First-principles data

At the PBEsol level, tetragonal CoCu3Al(110) surface (I4mm) (7.5 Å film) shows a net magnetic moment of 0.35 μB/atom.
According to PBEsol, a (010) film of Co5Pt6Cu (about 11 Å thick ({110} on the underlying tetragonal axes)) has a net magnetic moment of 0.99 μB/atom.
At the r2SCAN level, monoclinic MnFeS3 (P21/m) shows a net magnetic moment of 1.40 μB/atom.
According to LDA, a sheet of MgVI4 (P2/m) (1 layer) has a net magnetic moment of 0.50 μB/atom.